First-principles data

[r2SCAN+rVV10] AgCdAlTe3 [#81]: calculated density = 5.52 g/cc, E_compound − E_competing phases = 10 meV/atom, cohesive energy = 3.05 eV/atom
[r²SCAN] Zr3BS3 [#11]: calculated density = 4.74 g/cc, E_compound − E_competing phases = 100 meV/atom, cohesive energy = 6.18 eV/atom, DOS(EF) = 0.26 per eV per atom
[r²SCAN] Sc2MgN [#194]: calculated density = 2.99 g/cc, E_compound − E_competing phases = 48 meV/atom, cohesive energy = 4.71 eV/atom, DOS(EF) = 0.51 per eV per atom
[r2SCANh] Zn15SnGe16As8P24 [P1], no spin: calculated density = 4.52 g/cc